Calculations on ScCoNiGe2 (I-4m2) with DFT-HSE06 yield a density of states within about 0.4 eV of the Fermi level of 0.319 states/eV per atom, a spin polarisation near the Fermi level of 5.97 % and a largest spin moment on one atom of 1.623 μB. With DFT-PBEsol, we obtain for a Cd substitutional on Ni (4-fold site) in CuCo₃Ni₂S₈ (R3m, rhombohedral) (site fraction 1/4) a density of states within about 0.4 eV of the Fermi level of 0.430 states/eV per atom. Calculations on a Mg substitutional on Li (site 2 of 5) in Li₄TeO₅ (P1̄, triclinic) (site fraction 1/16) with r²SCAN+rVV10 yield a substitution energy of 0.13 eV. With mBEEF, we obtain for the (100) facet of Th₂NBiO (I4̄m2, tetragonal) (8.1 Å thin film) (remark: doubtful: it includes the strain energy of another functional's geometry) a surface energy of 1.17 J/m². Calculations on Hf₆C₃N₂O (C2/m, monoclinic) with DFT-PBEsol yield a density of states within about 0.4 eV of the Fermi level of 0.235 states/eV per atom, a shear modulus (Hill average) of 177.1 GPa, a Young's modulus (Hill average) of 431.0 GPa, a Poisson's ratio (Hill average) of 0.217, a longitudinal speed of sound in a polycrystal of 6.045 km/s and a transverse speed of sound in a polycrystal of 3.634 km/s. With DFT-PBEsol, we obtain for the (112̄0) facet of FeCo₂Ni (R3m, rhombohedral) (4.9 Å thin film) a surface energy of 2.78 J/m². Calculations on a neutral Zn monovacancy in La₅Ru₂Zn (Fmmm, orthorhombic) (supercell size: 32 atoms) with DFT-HSE06 yield a density of states within about 0.4 eV of the Fermi level of 0.777 states/eV per atom. With DFT-PBEsol, we obtain for Sc₃NiIn₂ (P4/mmm, tetragonal) (remark: doubtful) a magnetic moment of 0.06 μB per atom.